r2SCAN, with a whole hole predicts that Y4N2Te3 (C2/m, monoclinic) (element: N, hole: whole) has a first-inflection energy of the nitrogen K absorption edge with a full 1s core hole of 396.9 eV, a position of the first N K-edge XANES peak (full core hole) of 398.8 eV, a σ_abs at the first N K-edge XAS peak (FCH) of 1.470 Mb and a N K-edge XANES main peak position with a full core hole of 398.8 eV.